{"compound": "exchange reaction HF + [VF5(OH)]⁻ ⇌ H2O + [VF6]⁻ in aq. solution", "method": "PBE0-D3(BJ)/SMD//B3LYP-D4 with no outer waters", "remark": "not checked against measurements, and ωB97M-V/SMD's mean absolute error on binding constants is 8.1 log units", "logarithm of the equilibrium constant (log_10 K) at 25 °C": 4.0}